Calculated properties

crystal  space group  method  result
monoclinic Ba₂Co(PO₄)₂  P2₁/c  r2SCAN+U shifted to the HSE06 gap  energy at which direct absorption first reaches 1 per micrometre 5.29 eV; theoretical optical absorption onset relative to Eg 0.40 eV; energy at which direct absorption first reaches 10 per micrometre 7.00 eV; α_dir(589 nm) 0.00 per μm; ideal PCE at 0.5 μm absorber thickness (direct transitions only) 0.0 %
YPdZn  Cmcm  DFT-r2SCAN  colour parameter L* 81; a* coordinate in CIELAB color space -1; b* 17; chroma C* 17
monoclinic La₄Ni₂InGe₄  C2/m  DFT-r2SCAN  44 component of the elastic stiffness tensor in Voigt notation 51.8 GPa; 55 component of the elastic stiffness tensor in Voigt notation 27.8 GPa; 66 component of the elastic stiffness tensor in Voigt notation 55.8 GPa; 15 component of the elastic stiffness tensor in Voigt notation -12.9 GPa; 25 component of the elastic stiffness tensor in Voigt notation 7.5 GPa; 35 component of the elastic stiffness tensor in Voigt notation 5.0 GPa
tetragonal Np(IO₃)₄  P4₂/n  r2SCAN+rVV10  effective density of states at the valence band edge at 300 K 2e+21 cm⁻³; energy separation to the next valence band of the same spin 0.00 eV; energy distance to the opposite-spin VBM 1.26 eV